First-principles data

When a periodic (111) heterostructure of alternating SrTiO3 and CaZrO3 perovskite layers (alternating 3 and 1 cation planes, zero stress) is calculated with r2SCAN+rVV10 (remark: not checked against measurements), the energy relative to 0.75 perovskite SrTiO3 + 0.25 perovskite CaZrO3 is 108.4 meV per formula unit.